* B2 AlCo: GGA-PBEsol a 2.822 angstrom, ρ 6.345 g/cm^3, mean nearest-neighbour distance 2.444 angstrom, shortest interatomic distance 2.444 angstrom [experiment: a = 2.86 Å (CsCl type), density 6.14 g/cm³ (B2, from lattice parameters)]
* TaN (P-62m), (10-10) surface, 11.9 Å film: GGA-PBE work function 4.36 eV [experiment: TaN (phase not stated): work function 4.3 eV (film, approximate, gate metal)]
* C2SiTa (11-20) surface (P3m1), d_slab = 4.8 Å: GGA-PBE electronic density of states near the Fermi level (within about 0.2 eV) 0.310 states/eV per atom
* iron nickel thallium telluride (FeNiTlTe2) (F222): GGA-PBEsol ρ 8.545 g/cm^3, mean nearest-neighbour distance 2.717 angstrom, mean interatomic distance between tellurium and its 4 nearest neighbouring atoms 2.526 angstrom
* Co-Cu-Al compound Co2Cu2Al (Imm2): GGA-PBEsol E_form -0.09 eV per atom
* YGaN2 (P-4m2), neutral Y vacancy, 32-atom cell, from the pure elements: GGA-PBEsol defect formation enthalpy ΔH_f 7.76 eV
* PdIn (Pm-3m), (110) surface, 11.5 Å film: GGA-PBEsol mean nearest-neighbour distance 2.757 angstrom, vertical distance between the film's topmost and bottommost nuclei 9.468 angstrom, shortest interatomic distance 2.705 angstrom
* pyrite-type PdSb2: GGA-PBE (remark: doubtful: it includes the strain energy of another functional's geometry) E_form -0.32 eV per atom
* clausthalite (PbSe), (110) facet, d_slab = 17.6 Å: rSCAN VBM depth below vacuum 4.89 eV
* Br4ClI3In4Tl4 (I4mm): GGA-PBE electron band mass 0.20 m_0
* B2 BrCs, neutral vacancy on the Cs sublattice (V(Cs)), 32-atom supercell, Br-rich conditions: GGA-PBEsol defect formation enthalpy ΔH_f 0.64 eV
* Li2TaNbO6 (R3), W substituting for Ta, 1 in 4: revPBE (remark: doubtful) total magnetic moment per cell 0.321 μ_B, maximum spin magnetic moment on a single atom 0.140 μ_B